DFT results

Crystal & Case & Theory & Average effective coordination number of Si & Mean Si bond length [Å] & Average effective coordination number of Zr & Mean Zr bond length [Å] & Average effective coordination number of O & Mean O bond length [Å] \\
\hline
antipolar orthorhombic (Pbca) ZrO₂ doped with 6.25 cat.% Si & clamped to the polar phase's (001) plane at +1% biaxial strain, in its own lowest orientation, one quasi-random Zr30Si2O64 cell & r2SCAN+rVV10 & 4.3 & 1.721 & 6.7 & 2.154 & 3.1 & 2.099 \\